Formula & Symmetry & Case & Functional & Remark & Result \\
\hline
amorphous InGaZnO4 (cooled at 3 K/ps) & - & O atom (bonded to 2 In and 1 Ga at 1.84 to 2.19 Å), defect-free, quenched sample 4 & LAK on r2SCAN geometries & such values missed their lab check; a learned potential made the glass & ¹⁷O quadrupole coupling C_Q (eQV_zz/h) 3.97 MHz \\
native oxide of molybdenum, modeled as amorphous MoO3 with 4.1 OH per nm² & - & reaction [C6H5N]H* + MoO2Cl2 → [C6H5N]MoO2Cl* + HCl at a full inhibitor layer of aniline (bound by aniline + OH* → C6H6N* + H2O; 2.7 per nm²), less one molecule per cell,, 1.46 nm² periodic slab, gas held at 10 Pa & transition-state theory on HSE06-D3(BJ)//r2SCAN+rVV10 & not checked against measurements; a structure isn't fully relaxed; from a constrained structure, not a true saddle; one patch of a glass that a learned potential made; with estimated vibrations & log k (base 10, k in s⁻¹) for the surface reaction from the adsorbed state at 400 °C 0.9 \\
the reaction Sc(C2H5)Cp2* → Sc(C2H4)Cp2* + H* on Al/Sc-terminated Al3Sc(111) & - & - & harmonic transition-state theory on RPBE//rev-vdW-DF2 & - & decadic logarithm of the forward rate coefficient in s⁻¹ at 200 °C 9.2; decadic logarithm of the forward rate coefficient in s⁻¹ at 300 °C 10.1; decadic logarithm of the forward rate coefficient in s⁻¹ at 400 °C 10.7; log₁₀(k_−1/s⁻¹), reverse step, per site with θ = 1 for each reacting adsorbate, T = 300 °C 3.9 \\
gaseous BH3(CO)⁺ & - & doublet, rearranged, cation of: carbonyltrihydridoboron & ωB97X-D3(BJ) & - & zero-point energy correction 0.967 eV; lowest harmonic vibrational frequency 327 cm-1; highest ν_harm 2811 cm-1 \\
NiSi & Pnma, orthorhombic & free-standing (001) nanofilm (thickness 0.84 nm), 12 atomic layers, Si termination top and bottom, bulk-truncated d12(Si–Ni) = 0.59 Å, ordered O adatoms (5.9 nm⁻²) on the top face only, 300 K, I ∥ [100] & PBEsol on rescaled r2SCAN geometries & not checked against measurements & Sharvin conductance per width GSh/W at a Fermi-level offset of -0.2 eV 4.06 G₀/nm; Sharvin conductance per width GSh/W at a Fermi-level offset of -0.1 eV 4.39 G₀/nm; Sharvin conductance per width GSh/W at a Fermi-level offset of +0.1 eV 5.05 G₀/nm; Sharvin conductance per width GSh/W at a Fermi-level offset of +0.2 eV 5.52 G₀/nm \\
amorphous InZnO_x (In/Zn = 2/1) & - & In atom (neighbours O at 2.08, 2.11, 2.19, 2.20, 2.34 and 2.35 Å; nearest metal In at 3.12 Å; 6.65 Å from the defect) at an O vacancy holding one H (charge 0; as H on metal; the missing O was bonded to 4 In; nearest metals In at 2.0 Å, In at 2.2 Å, In at 2.2 Å, In at 2.7 Å and Zn at 3.6 Å) & LAK on r2SCAN geometries & a learned potential made the glass; it may ionize in a larger cell; this form is never the stable one in HSE06 & s contribution to the local spin moment in the PAW sphere 0.003 electrons; p-projected spin density integrated over the atomic PAW sphere 0.001 electrons; on-site d spin population (PAW sphere) 0.001 electrons \\
amorphous oxide with a metal composition of In:Ga:Zn = 4:2:3 & - & Ga atom (bonded to 4 O; 3.07 Å from the defect) at interstitial H (charge -1; as a hydroxyl; nearest metals Zn at 2.5 Å, Zn at 2.5 Å, In at 2.6 Å, In at 2.9 Å and In at 3.0 Å) & DFT (r2SCAN) & such values missed their lab check; a learned potential made the glass; it may ionize in a larger cell; metals trap two of the electrons, and in HSE06 such forms are almost never as stable as charge +1 & ⁷¹Ga QCC (C_Q) 14.4 MHz; quadrupolar asymmetry 0.75 \\
gaseous SnCl(NMe2) & - & name: chloro(dimethylamido)tin & CCSD(T)//ωB97X-D3(BJ) & not checked against measurements & IP_vert 8.57 eV; vertical EA 0.50 eV; adiabatic electron affinity EA_ad 0.84 eV; vertical electron detachment energy of the anion 1.48 eV \\